Q: What does AFQMC give for KNCO (#160)?
A: The atomization energy per atom is 5.031 eV/atom.

Q: What does AFQMC give for CaOF (C2/m)?
A: The atomization energy per atom is 4.981 eV/atom.

Q: What does AFQMC give for CsBH<sub>2</sub>F<sub>2</sub> (#115) (Pmm2 chemical order, 67% hetero-pairs)?
A: The atomization energy per atom is 3.970 eV/atom.

Task: estimate the AFQMC result for the calcium indium chloride CaInCl<sub>3</sub> (#160).
Answer: atomization energy per atom 3.736 eV/atom

Q: What does AFQMC give for the sodium indium hydride Na<sub>2</sub>InH<sub>5</sub> (#123)?
A: The atomization energy per atom is 2.007 eV/atom.

Task: estimate the AFQMC result for SiS2 (P42/nmc).
Answer: atomization energy per atom 4.304 eV/atom
In the lab, SiS2 (Ibam) shows a cohesive energy of 4.21 eV per atom (heats of formation).

Task: estimate the AFQMC result for Ca<sub>3</sub>BeN<sub>2</sub>O (#123).
Answer: atomization energy per atom 4.741 eV/atom

Q: What does AFQMC give for CsHS (#11)?
A: The atomization energy per atom is 2.997 eV/atom.

Task: estimate the AFQMC result for SbNO (I212121).
Answer: atomization energy per atom 3.444 eV/atom

Task: estimate the AFQMC result for C<sub>4</sub>H<sub>6</sub> (#12).
Answer: atomization energy per atom 4.386 eV/atom

Q: What does AFQMC give for AlAsS<sub>4</sub> (#82)?
A: The atomization energy per atom is 3.664 eV/atom.

Task: estimate the AFQMC result for the lead fluoride PbF<sub>2</sub> (#129).
Answer: atomization energy per atom 4.115 eV/atom
In experiments on PbF2 (phase not stated), the cohesive energy is 3.51 eV per atom (heats of formation).

Q: What does AFQMC give for BiInS3 (R3m)?
A: The atomization energy per atom is 3.414 eV/atom.

Q: What does AFQMC give for BaSrSTe (#160)?
A: The atomization energy per atom is 4.441 eV/atom.

Task: estimate the AFQMC result for MgInAsSe (#160).
Answer: atomization energy per atom 3.288 eV/atom

Q: What does AFQMC give for SiSe<sub>2</sub> (#164)?
A: The atomization energy per atom is 3.726 eV/atom.
Experiment gives SiSe2 (phase not stated) a cohesive energy of 3.61 eV per atom (heats of formation).

Task: estimate the AFQMC result for C2H6Hg (P21/c).
Answer: atomization energy per atom 3.330 eV/atom

Q: What does AFQMC give for MgS (F-43m)?
A: The atomization energy per atom is 3.984 eV/atom.
When MgS (Fm-3m) is measured, the cohesive energy is 739 kJ/mol (heats of formation).

Task: estimate the AFQMC result for the silver gallium sulfide AgGaS<sub>2</sub> (#156).
Answer: atomization energy per atom 3.486 eV/atom

Task: estimate the AFQMC result for As<sub>2</sub>O<sub>3</sub> (#160).
Answer: atomization energy per atom 4.080 eV/atom
Measurements on As2O3 (phase not stated) find a cohesive energy of 4.16 eV per atom (heats of formation).

Task: estimate the AFQMC result for the tin selenide SnSe (#11).
Answer: atomization energy per atom 3.478 eV/atom
As measured, SnSe (Pnma) has a cohesive energy of 619 kJ/mol (heats of formation).

Q: What does AFQMC give for COS (#160)?
A: The atomization energy per atom is 4.947 eV/atom.

Task: estimate the AFQMC result for B<sub>4</sub>NP<sub>2</sub>As (#25).
Answer: atomization energy per atom 5.073 eV/atom

Q: What does AFQMC give for Si<sub>4</sub>AsN<sub>3</sub>O<sub>2</sub> (#1) (P1 chemical order, 46% hetero-pairs)?
A: The atomization energy per atom is 5.583 eV/atom.

Q: What does AFQMC give for Sr<sub>2</sub>PI (#166)?
A: The atomization energy per atom is 3.704 eV/atom.

Q: What does AFQMC give for B<sub>5</sub>P<sub>2</sub>AsSb<sub>2</sub> (#1) (P1 chemical order, 67% hetero-pairs)?
A: The atomization energy per atom is 4.633 eV/atom.

Task: estimate the AFQMC result for NaHS (#11).
Answer: atomization energy per atom 2.990 eV/atom

Task: estimate the AFQMC result for CClN (#107).
Answer: atomization energy per atom 4.218 eV/atom

Task: estimate the AFQMC result for GeSi4C5 (P3m1).
Answer: atomization energy per atom 6.273 eV/atom

Task: estimate the AFQMC result for AsNO (#24).
Answer: atomization energy per atom 3.775 eV/atom

Task: estimate the AFQMC result for CaH<sub>2</sub>Se<sub>2</sub> (#164).
Answer: atomization energy per atom 3.225 eV/atom

Task: estimate the AFQMC result for the bismuth indium telluride BiInTe<sub>3</sub> (#160).
Answer: atomization energy per atom 2.770 eV/atom